First-principles data

- H-passivated Si(111) (one H per top-layer Si) after substitution of F for H at 0.9 nm⁻², recoil ejection of SiF from the surface, single trajectory, recoil energy 8.119 eV, whole SiF group kicked along the outward surface normal, 3 Si–Si bonds to the surface, group's Si atom 1.63 Å below the topmost atom, 1.15 nm² cell, 0 K: r2SCAN molecular dynamics sum of the sphere-projected local magnetic moments on the SiF at 10.3 fs 0.00 μ_B, sum of the sphere-projected local magnetic moments on the SiF at 19.3 fs 0.00 μ_B, sum of the sphere-projected local magnetic moments on the SiF at 32.8 fs 0.20 μ_B, sum of the sphere-projected local magnetic moments on the SiF at 49.3 fs 0.10 μ_B, sum of the sphere-projected local magnetic moments on the SiF at 68.8 fs 0.15 μ_B, sum of the sphere-projected local magnetic moments on the SiF at 92.8 fs 0.22 μ_B